Calculated properties

Compound, Space group, Case, Theory, Remark, Substitution energy [eV]
Ba3MgY3Se8, No. 166, "Br_{Se} defect (6-fold site), 1 of 16 replaced", PET-MAD-S 1.6 (machine-learned potential), -, 1.66
15R-SiC, -, "Ir_{Si} defect (site 2 of 5), 1 of 20 replaced", MACE-MPA-0 (machine-learned potential), -, 3.10
Hf3Rh2In3, No. 189, "Fe_{Rh} defect, 1 of 6 replaced", HSE06, doubtful, 2.79
Pt, No. 139, "Lu_{Pt} defect, 1 of 36 replaced", HSE06, -, -4.56
GeS, No. 38, "Sb_{Ge} defect (4-fold site), 1 of 12 replaced", MACE-MPA-0 (machine-learned potential), doubtful: it includes the strain energy of another functional's geometry, 0.23
Ru3CoAl4, No. 123, "Pt_{Co} defect, 1 of 4 replaced", LDA, doubtful: it includes the strain energy of another functional's geometry, -1.06
SrAg2S2, P-3m1, "Na substituting for Sr, 1 in 9", vdW-DF3-opt2, -, 3.02
NbSi, No. 198, "Ta_{Nb} defect, 1 of 16 replaced", PBEsol, -, 0.03
TiIrAl5, No. 123, "Ag_{Ir} defect, 1 of 4 replaced", HSE06, doubtful, 3.62
Zr2TiNbN4, No. 99, "O_{N} defect (next to 4 Nb, 1 Ti and 1 Zr), 1 of 16 replaced", HSE06, -, -0.92
YSc2N3, No. 63, "S_{N} defect (next to 4 Sc and 1 Y), 1 of 18 replaced", PBEsol, -, 0.84
Na5CuO2Te, No. 123, "I_{Te} defect, 1 of 4 replaced", N12, doubtful: it includes the strain energy of another functional's geometry, 0.42
B2 IrAl, No. 221, "Sb_{Al} defect, 1 of 16 replaced", MACE-MPA-0 (machine-learned potential), -, 3.48
In6P5As, No. 6, "Te_{P} defect (site 2 of 5), 1 of 10 replaced", vdW-DF3-opt2, doubtful: it includes the strain energy of another functional's geometry, 0.45
PbSnS2, No. 160, "Ga_{Sn} defect, 1 of 7 replaced", r²SCAN, doubtful: it includes the strain energy of another functional's geometry, 0.51
In3Ga2As2Sb3, No. 22, "Cd_{In} defect (next to 4 As), 1 of 9 replaced", LDA, doubtful: it includes the strain energy of another functional's geometry, 0.60